We ran DFT (r2SCAN) on CaAlGeF [P4/nmm, No. 129] and found that its d_NN(Ca–F) is 2.35 Å and its d_NN(Al–Ge) is 2.57 Å.
When hafnium nickel germanide (Hf3Ni4Ge4) [Immm, No. 71] is calculated with DFT (r2SCAN), the d_NN(Ni–Ge) is 2.36 Å, the d_NN(Hf–Ge) is 2.73 Å and the d_NN(Hf–Ni) is 2.81 Å.
We ran DFT (r2SCAN) on CsAlPH [P63mc] and found that its d_NN(Al–H) is 1.65 Å, its d_NN(Al–P) is 2.41 Å and its d_NN(Cs–H) is 2.84 Å.
We ran r²SCAN+U on CuNb2O6 [P-1] and found that its d_NN(Nb–O) is 1.79 Å and its d_NN(Cu–O) is 1.96 Å.
When rubidium thallium thulium iodide (RbTl2TmI6) [R3, No. 146] is calculated with r²SCAN+rVV10, the d_NN(Tm–I) is 2.98 Å, the d_NN(Tl–I) is 3.43 Å and the d_NN(Rb–I) is 3.51 Å.
When Y6Mg5Au [Cmmm] is calculated with DFT (r2SCAN), the d_NN(Y–Au) is 3.14 Å and the d_NN(Y–Mg) is 3.20 Å.
We ran r²SCAN+rVV10 on calcium lanthanum protactinium sulfide (Ca2LaPaS6) [R3, No. 146] and found that its d_NN(Pa–S) is 2.65 Å, its d_NN(Ca–S) is 2.77 Å and its d_NN(La–S) is 2.82 Å.
When copper gallium chloride (Cu2GaCl6) [C2/m, No. 12] is calculated with r²SCAN+U+rVV10, the d_NN(Cu–Cl) is 2.17 Å and the d_NN(Ga–Cl) is 2.19 Å.
We ran DFT (r2SCAN) on PmAsO4 [I41/amd] and found that its d_NN(As–O) is 1.69 Å and its d_NN(Pm–O) is 2.39 Å.
We ran DFT (r2SCAN) on the Hf-Mo-Zn compound Hf5MoZn4 [P4/mmm, No. 123] and found that its d_NN(Hf–Mo) is 2.82 Å and its d_NN(Hf–Zn) is 2.85 Å.
When the Ti-Ta-Pt compound Ti2Ta2Pt [I4/mmm, No. 139] is calculated with DFT (r2SCAN), the d_NN(Ti–Pt) is 2.76 Å and the shortest Ta–Ta distance is 2.80 Å.
When RbLu2CuSeS3 [Cmcm, No. 63] is calculated with DFT (r2SCAN), the d_NN(Cu–S) is 2.32 Å, the d_NN(Cu–Se) is 2.41 Å, the d_NN(Lu–S) is 2.67 Å and the d_NN(Rb–Se) is 3.21 Å.
We ran DFT (r2SCAN) on VIr2Zn2 [Cmmm] and found that its d_NN(V–Ir) is 2.59 Å and its shortest Zn–Zn distance is 2.63 Å.
When silver cobalt manganese chloride (AgCoMnCl6) [P-31c, No. 163] is calculated with r²SCAN+U, the d_NN(Co–Cl) is 2.45 Å, the d_NN(Mn–Cl) is 2.45 Å and the d_NN(Ag–Cl) is 2.67 Å.
When the Pd-Cu-Ag compound Pd6Cu2Ag [Fmmm, No. 69] is calculated with DFT (r2SCAN), the d_NN(Pd–Cu) is 2.65 Å and the d_NN(Pd–Ag) is 2.72 Å.
We ran DFT (r2SCAN) on Ca3MgPt8 [R3m] and found that its shortest Pt–Pt distance is 2.66 Å, its d_NN(Ca–Pt) is 3.08 Å and its d_NN(Mg–Pt) is 3.09 Å.
We ran DFT (r2SCAN) on Li4PbGeO6 [C2] and found that its d_NN(Ge–O) is 1.91 Å, its d_NN(Li–O) is 1.99 Å and its d_NN(Pb–O) is 2.15 Å.
When V3AsTe3 [P63/m] is calculated with DFT (r2SCAN), the d_NN(V–As) is 2.55 Å and the d_NN(V–Te) is 2.73 Å.
When yttrium rhodium silicide (Y2RhSi) [Amm2, No. 38] is calculated with DFT (r2SCAN), the d_NN(Rh–Si) is 2.50 Å, the d_NN(Y–Rh) is 2.96 Å and the d_NN(Y–Si) is 2.98 Å.
When RbCrP2Se5S2 [C2, No. 5] is calculated with r²SCAN+rVV10, the d_NN(P–S) is 2.03 Å, the d_NN(P–Se) is 2.18 Å, the d_NN(Cr–S) is 2.41 Å and the d_NN(Rb–Se) is 3.37 Å.
When yttrium osmium oxide (Y5Os2O12) [C2/m, No. 12] is calculated with DFT (r2SCAN), the d_NN(Os–O) is 1.96 Å and the d_NN(Y–O) is 2.20 Å.
When copper nickel fluoride (Cu2NiF5) [Cmcm, No. 63] is calculated with r²SCAN+U, the d_NN(Ni–F) is 1.94 Å and the d_NN(Cu–F) is 2.00 Å.
We ran DFT (r2SCAN) on sodium thallium rhodium fluoride (NaTl2Rh3F12) [R-3m, No. 166] and found that its d_NN(Rh–F) is 1.97 Å, its d_NN(Na–F) is 2.47 Å and its d_NN(Tl–F) is 2.61 Å.
When Cs3Sr2Br4Cl3 [Imm2, No. 44] is calculated with r²SCAN+rVV10, the d_NN(Sr–Cl) is 2.80 Å, the d_NN(Sr–Br) is 2.95 Å, the d_NN(Cs–Br) is 3.52 Å and the d_NN(Cs–Cl) is 3.81 Å.